Computed values

galena (lead sulfide) (Fm-3m), lead-site iridium, 3.7% Ir doping / DFT (r2SCAN) / a-axis lattice constant: 5.943 Å / doped-site bond distance d<sub>avg</sub>, averaged over the 6 nearest neighbours: 2.457 Å / relative change in mean atomic volume: -1.581 %